{"formula": "monoclinic NiBe3Mg3O8", "sg": "C2/m", "xc": "SCAN", "remark": "doubtful: the cell and its end members may not have kept one structure", "excess enthalpy over a mechanical mixture of Fm-3m Mg6NiO8 and Fm-3m Be6NiO8 [meV per atom]": 104.8}